First-principles data

formula & symmetry & theory & remark & maximum eigenvalue of the hole effective-mass tensor [mₑ] \\
\hline
ZrBrCl4 & P-1, triclinic & r2SCAN & or more & 50 \\